Computed values

Calculations on atomic nitrogen adsorbed on the clean (111) facet of Ni (adsorbate surface density 1.20 × 10¹⁸ m⁻²) with r²SCAN+rVV10 yield a deformation energy of the surface of 0.14 eV, an interaction energy of the deformed adsorbate and surface of -5.15 eV, a nonlocal dispersion term of the adsorption energy of -0.11 eV, a zero-point energy change on adsorption of 0.10 eV and a highest harmonic wavenumber of the adsorbate of 631 cm-1. Calculations on the gas-phase dissociative electron attachment e⁻ + Si(O)Me → SiMe⁻ + O with ωB97M-V//ωB97X-D3(BJ) (remark: not checked against measurements) yield a thermochemical threshold energy at 0 K of 5.38 eV. With rev-vdW-DF2, we obtain for a single Ge atom adsorbed on free-standing puckered GeS monolayer (remark: not checked against measurements) a binding energy of the free neutral atom to the sheet (positive if bound) of 2.34 eV. With scalar-relativistic PBE0, we obtain for a free pair of neutral arsenic and ruthenium atoms (lowest electronic state found, relative to the separated-atom limit) (remark: not checked against measurements) an interaction energy (0.3 Å apart) of 9073.8 eV, an interaction energy (0.35 Å apart) of 6053.9 eV, an interaction energy (0.4 Å apart) of 4216.4 eV, an interaction energy (0.45 Å apart) of 3056.1 eV, an interaction energy (0.5 Å apart) of 2193.6 eV and an interaction energy (0.6 Å apart) of 1159.8 eV. With r²SCAN+rVV10, we obtain for tetragonal (P42/nmc) ZrO2 with Mo on 6.25% of the cation sites and compensating vacancies on 3.12% of the cation sites (stress-free, one quasi-random Zr29Mo2O64 cell) a mean Bader charge of Mo of 2.83 e, a mean Bader charge of Zr of 2.70 e and a mean Bader charge of O of -1.31 e. Calculations on an O atom (bonded to 1 Ga and 3 Zn at 1.90 to 2.07 Å) in InGaZnO4 quenched into the amorphous state at 3 K ps⁻¹ (quenched structure 2, no defects) with DFT (r2SCAN) (remark: such values missed their lab check; a learned potential made the glass) yield a quadrupole coupling C_Q of ¹⁷O of 3.22 MHz and a field-gradient asymmetry η of 0.55. Calculations on iPrOH adsorbed on bare rutile SnO2(110) (associative (non-dissociative) adsorption at 0.78 nm⁻²) with r²SCAN+rVV10 (remark: depends on the slab's thickness) yield an adsorption energy (negative if bound) of -2.11 eV. With r²SCAN+rVV10, we obtain for Ru adatom on Pd(2 ML)/Ru(0001), pseudomorphic (remark: the added element's arrangement is assumed) a distance to the nearest Pd atom (at the easiest hop's saddle) of 2.41 Å, a height above the clean surface's outermost atom (at the easiest hop's saddle) of 1.83 Å, a Bader charge (at the easiest hop's saddle) of 0.43 e and a magnitude of its Hirshfeld spin moment (at the easiest hop's saddle) of 3.10 μB. With ωB97M-V/SMD//B3LYP-D4, we obtain for the first transition state in the aqueous cleavage of the Si-C bond of Si(OH)3-CH2Cl (a cluster model of a low-k film, as made or after a plasma) by OH⁻ (3 further explicit waters, etchant at 1 mol/L, associative path; at this point: Si-O forms and H transfer) a Si-C Wiberg bond order (bond to the leaving group) of 0.71, an intrinsic atomic orbital charge on the central Si of 1.80 e, an intrinsic atomic orbital charge on the leaving C of -0.69 e and a Si-O Wiberg bond order (forming bond) of 0.18. Calculations on a Zn atom (neighbours O at 1.91, 1.94 and 1.95 Å; H at 1.70 Å; nearest metal In at 2.87 Å; 1.7 Å from the defect) at an O vacancy holding one H (charge -1; as H on metal; the missing O was bonded to 2 In and 2 Zn; nearest metals Zn at 1.9 Å, Zn at 2.0 Å, In at 2.2 Å, In at 2.4 Å and Zn at 3.3 Å) in amorphous indium-zinc oxide (1:2 In:Zn) with DFT (r2SCAN) (remark: such values missed their lab check; a learned potential made the glass; it may ionize in a larger cell; metals trap two of the electrons, and in HSE06 such forms are almost never as stable as charge +1) yield a quadrupole coupling C_Q of ⁶⁷Zn of -16.2 MHz and a field-gradient asymmetry η of 0.64. With B2GP-PLYP-D3(BJ)//ωB97X-D3(BJ), we obtain for the gas-phase dissociative ionization e⁻ + Ta(SiMe3)Cl4 → TaCl4⁺ + SiMe3 + 2 e⁻ (remark: not checked against measurements) a thermochemical threshold energy at 0 K of 9.32 eV. With DFT (r2SCAN), we obtain for neodymium-doped HfO2 in the polar Pca2_1 phase, Nd on 6.25% of cation sites with compensating V_O on 1.56% of O sites (biaxially strained (+2%) (001) film, one Hf30Nd2O63 special quasi-random supercell, monodomain state, direction 1 the long axis and direction 3 the polar axis, with P measured from fluorite) (remark: not checked against measurements) a piezoelectric constant e33 of -2.25 C/m², a piezoelectric constant e31 of -3.86 C/m², a piezoelectric constant e32 of -2.13 C/m², a piezoelectric constant e15 of -0.81 C/m² and a piezoelectric constant e24 of 0.28 C/m². With transition-state theory on r²SCAN+rVV10, we obtain for the reaction N-H* + SiH3(NiPr2) → N-SiH2(NiPr2)* + H2 (SiH3(NiPr2) = (diisopropylamino)silane) on a-Si3N4 slab terminated by NH2 (4.3 nm⁻²) and NH (4.3 nm⁻²) (cell footprint 1.16 nm², gas pressure set to 10 Pa) (remark: this method missed its lab check on sticking probabilities; a lower path may exist; its edge-sharing tetrahedra may be unusually reactive; one patch of a glass that a learned potential made; the slab has a lower form; with estimated vibrations) a log10 of the prefactor of the reaction from the adsorbed state in s⁻¹ (250 °C) of 10.6 and a log10 of the rate constant of the reaction from the adsorbed state in s⁻¹ (250 °C) of -1.0. With DFT (r2SCAN), we obtain for a substitutional C impurity paired with a substitutional Sn impurity (C_Si–Sn_Si) in diamond cubic Si (charge 0, C3v symmetry, atom: the defect's C, with 3 Si and 1 Sn as neighbours) an on-site force constant (stiffest axis, with all other atoms held) of 15.1 eV/Å², an on-site force constant (middle axis, with all other atoms held) of 14.9 eV/Å² and an on-site force constant (softest axis, with all other atoms held) of 12.0 eV/Å². Calculations on the etch step (*O)2SiF2 + CH2F2(g) → (*O)SiF3 + *OCH2F (CH2F2 breaking the Si-O back bond) on α-quartz SiO2(0001) with 9.7 geminal silanols per nm² (1.44 nm² cell) with transition-state theory on r²SCAN+rVV10 (remark: this method missed its lab check on barriers; a lower path may exist) yield a log10 of the rate of crossing the barrier in s⁻¹ (from the gas at 1 Torr, per free site, 25 °C) of -43.8, a log10 of the rate of crossing the barrier in s⁻¹ (from the gas at 1 Torr, per free site, 250 °C) of -24.7, a log10 of the rate of crossing the barrier in s⁻¹ (from the gas at 1 Torr, per free site, 600 °C) of -14.3, a log10 of the rate constant of crossing the barrier in s⁻¹ (from the adsorbed state, 25 °C) of -39.3, a log10 of the rate constant of crossing the barrier in s⁻¹ (from the adsorbed state, 250 °C) of -17.9 and a log10 of the rate constant of crossing the barrier in s⁻¹ (from the adsorbed state, 600 °C) of -6.4. With r²SCAN+rVV10, we obtain for the removal of one surface atom as AlH3(g) on H-adsorbed RuAl(110) (θ = 16.0 H/nm², initially adsorbate-free surface) (surface area of 1.00 nm² per cell) (remark: not checked against measurements; an upper bound; r2SCAN+rVV10's magnetism here may be an artefact) a removal energy (at the easiest site found, with any ligands taken from the surface) of 6.92 eV.